Calculated properties

compound; space group; method; remark; result
Rb3Mn2O8; R-3m; r²SCAN+U; -; formation energy -1.6 eV per atom
C12H10Cu3I3N6; P-1; r²SCAN+rVV10; -; atomic volume 13 Å³ per atom
Mg6CuAu5; Cmmm; r²SCAN; -; "n(Cu 3d) per atom summed over filled states 9.9; centre of gravity of the occupied Cu 3d states with respect to the Fermi energy -2.97 eV; n(Au 5d) per atom summed over filled states 9.8; centre of gravity of the occupied Au 5d states with respect to the Fermi energy -5.14 eV"
Sr2Ag12In5; R-3m; r²SCAN; -; ⟨ε2^inter⟩ (800–2500 nm) 65
AgMgF4; P21/c; r²SCAN; -; "pressure coefficient of the band gap dE_g/dP 1.4 meV/GPa; calculated bandgap volume deformation potential αV -0.11 eV; calculated logarithmic volume derivative of the minimum direct bandgap 0.02 eV; logarithmic derivative of the magnetic moment with respect to volume 0.23; bulk modulus (K) 81.9 GPa"
Ta2NbC3; Immm; r²SCAN; -; "volume-normalized absorption cross section of a small nanosphere in water (400–700 nm) 26 μm²/μm³; volume-normalized absorption cross section of a small nanosphere in water (700–1350 nm) 4.1 μm²/μm³"
Sr2Pd12Si7; P-6; r²SCAN; -; "shortest Pd–Si distance 2.34 angstrom; shortest Sr–Si distance 3.14 angstrom"
SrIrCuGa; R3m; r²SCAN; -; K0 76 GPa
Ca3Pd2Sn3; C2/m; r²SCAN; -; "plasma frequency ωp 4.00 eV; root-mean-square Fermi velocity 5.98 ×10⁵ m/s; bulk resistivity × electron mean free path 20.2 ×10⁻¹⁶ Ω m²; minimum unscreened plasma frequency 3.54 eV; largest intraband plasma frequency 4.80 eV; best-axis ρλ 15.8 ×10⁻¹⁶ Ω m²"
CuTiPSe5; P-1; r²SCAN+rVV10; -; K0 24 GPa
TlAgCuBr3; P21/m; r²SCAN+rVV10 shifted to the HSE06 gap; -; "n∞ 2.16; electronic part of the relative permittivity (εel) 4.68; 589 nm refractive index 2.25; Δn (long-wavelength limit) 0.045; birefringence Δn at 589 nm 0.049; Abbe number Vd 18"
AgCd2PaO6; C2/m; r²SCAN; -; energy separation between the two highest valence bands 0.16 eV
Nb2CoP; P21/m; r²SCAN; metallic, and in good metals electrons carry most of the heat; "B/G 1.89; P-wave velocity VP 6.96 km/s; transverse acoustic velocity 3.88 km/s; mean sound velocity vm 4.32 km/s; θ_Debye 528 K; κ_min 1.4 W/(m K)"
ZnNiSnF6; P312; r²SCAN+U; -; magnitude of the spin contribution to the nickel magnetic moment in the presence of SOC 1.75 Bohr magnetons
CaCu5-type SrPt5; -; r²SCAN; -; "Sr 4d projected DOS at the Fermi level (states/eV per Sr atom) 0.091; Pt 5d projected DOS at the Fermi level (states/eV per Pt atom) 0.51"
Ba2LaS3; P-3m1; r²SCAN+rVV10; -; "Ba 5d projected DOS at the Fermi level (states/eV per Ba atom) 0.29; La 5d projected DOS at the Fermi level (states/eV per La atom) 0.83; La 4f projected DOS at the Fermi level (states/eV per La atom) 0.13; S 3p projected DOS at the Fermi level (states/eV per S atom) 0.036"